DFT results

Ca4SeTe3 (Cmmm) (-1.5% uniaxial strain parallel to [010]) was studied in DFT-HSE06, where its computed Eg (direct) equals 2.293 eV.
Within PET-OMAD-S+D3(BJ) (machine-learned potential), TiSiC2 (P63mc) (remark: without LO-TO splitting) is found to have an ω_max(Γ) of 806 cm^-1.
Within r²SCAN+SOC, Cu2InSb2 (P-3m1) is found to have a V/N of 22.2 A^3/atom.
CsNa2RhCl6 (R-3) (at 6 GPa) was studied in DFT-r2SCAN (remark: without LO-TO splitting), where its ω_max(Γ) equals 346 cm^-1.